Within r2SCAN+rVV10, AsSb3Te6 in P2_1/m, no. 11 is found to have a mean net atomic charge of Sb from Bader analysis of 0.60 e, a mean net atomic charge of As from Bader analysis of 0.13 e and a mean net atomic charge of Te from Bader analysis of -0.32 e.
Within DFT (r2SCAN), Ba2NdO6Ru in Fm-3m, no. 225 is found to have a mean net atomic charge of Ba from Bader analysis of 1.59 e, a mean net atomic charge of Nd from Bader analysis of 2.14 e, a mean net atomic charge of Ru from Bader analysis of 2.16 e and a mean net atomic charge of O from Bader analysis of -1.25 e.
La2S6TiV in P2_1/c, no. 14 was studied in DFT (r2SCAN), where its mean net atomic charge of La from Bader analysis equals 1.95 e, its mean net atomic charge of Ti from Bader analysis equals 1.86 e, its mean net atomic charge of V from Bader analysis equals 1.39 e and its mean net atomic charge of S from Bader analysis equals -1.19 e.
Within DFT (r2SCAN), CaGd4N4O in I4/m, no. 87 is found to have a mean net atomic charge of Ca from Bader analysis of 1.47 e, a mean net atomic charge of Gd from Bader analysis of 1.87 e, a mean net atomic charge of O from Bader analysis of -1.48 e and a mean net atomic charge of N from Bader analysis of -1.87 e.
C16H16Se2 in P2_1/c, no. 14 was studied in r2SCAN+rVV10, where its mean net atomic charge of C from Bader analysis equals -0.07 e, its mean net atomic charge of H from Bader analysis equals 0.05 e and its mean net atomic charge of Se from Bader analysis equals 0.14 e.
Within DFT (r2SCAN), La4Ru in I4_1/amd, no. 141 is found to have a mean net atomic charge of La from Bader analysis of 0.50 e and a mean net atomic charge of Ru from Bader analysis of -1.99 e.
Within DFT (r2SCAN), Ag2AlInSr in Imm2, no. 44 is found to have a mean net atomic charge of Sr from Bader analysis of 1.41 e, a mean net atomic charge of Ag from Bader analysis of -0.85 e, a mean net atomic charge of In from Bader analysis of -0.44 e and a mean net atomic charge of Al from Bader analysis of 0.73 e.
AuRh3Sc4 in P4/mmm, no. 123 was studied in DFT (r2SCAN), where its mean net atomic charge of Sc from Bader analysis equals 1.59 e, its mean net atomic charge of Rh from Bader analysis equals -1.64 e and its mean net atomic charge of Au from Bader analysis equals -1.44 e.